Computed values

Crystal, System, Theory, "O Bader charge (mean of 2 atoms, 1.7 Å from defect centre) [e]", "Q_O (Bader, single atom at r = 1.8 Å from the defect centre) [e]", "Q_O (Bader, single atom at r = 2.4 Å from the defect centre) [e]", "O Bader charge (mean of 2 atoms, 2.8 Å from defect centre) [e]", "O Bader charge (mean of 2 atoms, 2.9 Å from defect centre) [e]", "Q_Hf (Bader, single atom at r = 3.0 Å from the defect centre) [e]"
baddeleyite-type HfO2, "complex formed by a substitutional Sn impurity at the Hf site and an interstitial Li atom, q = +1", r2SCAN meta-GGA, -1.35, -1.32, -1.34, -1.34, -1.32, 2.65